First-principles data

A15 V3Co by BLYP => volume per atom 13.0 A^3/atom